First-principles data

formula & symmetry & theory & remark & undoped conductivity over relaxation time (a, 300 K) [×10¹⁸ per Ω m s] & undoped conductivity over relaxation time (a, 600 K) [×10¹⁸ per Ω m s] & undoped conductivity over relaxation time (a, 900 K) [×10¹⁸ per Ω m s] & undoped conductivity over relaxation time (b, 300 K) [×10¹⁸ per Ω m s] & undoped conductivity over relaxation time (b, 600 K) [×10¹⁸ per Ω m s] & undoped conductivity over relaxation time (b, 900 K) [×10¹⁸ per Ω m s] \\
\hline
orthorhombic SrInAs & Pnma, orthorhombic & r²SCAN with spin–orbit coupling & The undoped crystal's own electrons and holes change the coefficient by 10 μV/K or more up to 10²⁰ per cm³ at 300 K, up to 10²⁰ at 600 K and up to 10²⁰ at 900 K, and the second set's often at heavier doping and lower temperature too. Those values, of which some even have their sign reversed, hang on the overlap, and on giving electrons and holes the same relaxation time. r2SCAN can close a real gap. HSE06 gives these bands no gap & 20 & 22 & 25 & 58 & 65 & 76 \\